α-cristobalite SiO2(101) with 4.9 single silanols per nm², band of the O-H stretch of OH bonded to Si (one mode per cell) at the reacting site before the step O-SiMe3* + SiH2Cl2 → O-SiH2Cl* + SiMe3Cl (earlier: SiMe3(NMe2) binds at O-H and loses NMe2 as HNMe2), 1.6 nm² cell / DFT (PBEsol) / mean bond length ⟨r⟩ of the stretching bonds: 0.975 Å
amorphous InGaO_x (In/Ga = 2/1), O atom (bonded to 2 In and 2 Ga; 3.88 Å from the defect) at an O vacancy (charge 0; the missing O was bonded to 4 In; nearest metals In at 1.8 Å, In at 1.9 Å, In at 2.4 Å, In at 2.5 Å and Ga at 3.5 Å) / LAK on r2SCAN geometries (remark: such values missed their lab check; a learned potential made the glass) / electric quadrupole coupling constant C_Q of the O-17 nucleus: -3.44 MHz